According to DFT (r2SCAN), BaGa4La (Immm) has a CIELAB lightness L* of 71, an a* coordinate in CIELAB color space of -1, a CIELAB b* of -4 and a C* of 4.